When an ordered monolayer of the sulfonic acid C4H10O3S (R-SO3H → RSO3* + ½ H2, R = butyl) on pristine Al(111) (4.84 molecules/nm², 1 per cell) is calculated with optB88-vdW on rev-vdW-DF2 geometries (remark: not checked against measurements; noisy by about 0.05 eV), the work function of the uncoated surface is 4.26 eV.
When an ordered monolayer of the phosphonic acid C7H9O3P (R-PO(OH)2 → RPO3H* + ½ H2, R = benzyl) on pristine Ir(111) (4.49 molecules/nm², 2 per cell) is calculated with rev-vdW-DF2 (remark: not checked against measurements), the work function of the uncoated surface is 5.79 eV.